First-principles data

| Formula | Space group | Theory | net spin moment [μB/atom] |
|---|---|---|---|
| cubic manganese disilicide | Fm3̄m, no. 225 | PBEsol | 0.48 |
| tetragonal MnCo₃Ga₄ | P4/mmm, no. 123 | PBEsol+SOC | 0.29 |